Calculated properties

ordered In$_{0.8}$Al$_{0.2}$Sb (010) (space group Cm) (4.6 Å film) was studied in r2SCAN, where its IP equals 5.08 eV.
Within HSEsol, the (10-10) surface of 2H-SiC (space group P63mc) (5.4 Å film, hydrogen-capped) is found to have an IP of 5.73 eV.